Computed values

We ran hybrid DFT (HSE06) on a neutral O vacancy (site 2 of 2) in MgV2ZrO6 in R3 (40-atom cell) and found that its calculated ε(lowest unoccupied) − ε(highest occupied) is 1.029 eV, its total magnetization of the cell is 16 μB and its maximum local spin moment is 1.756 μB.